First-principles data

Calculations on δ-MoN [P63mc] with the RPA on the rivals' mixture (on r²SCAN's orbitals) yield an energy above the rivals' mixture by the RPA of -6 meV per atom.